Computed values

Q: What does r²SCAN give for rhombohedral Al1 As1 In1 Sb1 in R3m?
A: The calculated direct band gap is 0.406 eV.

Q: What does HSE06@PBE give for In2GaAl3N6 in Cm (+1.5% biaxial strain in the (001) plane, other dimensions held)?
A: The calculated direct band gap is 2.406 eV.